Computed values

* cubic ZrO2(111) (distorted by relaxation)/β-Mo2N(001) stack: r2SCAN+rVV10 (remark: an idealized interface; this method failed its lab check) frozen-ion inverse interfacial capacitance -1.2 m²/F, excess equivalent oxide thickness Δt_eq at fixed ionic positions -0.4 Å
* a-Al2O3 covered by crystalline Mo3ZrN4, with 2 O/nm² at the interface: r2SCAN meta-GGA (remark: a learned potential made the glass; this method failed its lab check) eWF 4.727 eV